First-principles data

Mg₂In₃Bi₄ (C2/m, monoclinic) | r²SCAN+rVV10 | resistivity times mean free path along worst axis 44.2 ×10⁻¹⁶ Ω m²
Sc₃MgRh₂ (P4/mmm, tetragonal) | r2SCAN | resistivity times mean free path along worst axis 18.7 ×10⁻¹⁶ Ω m²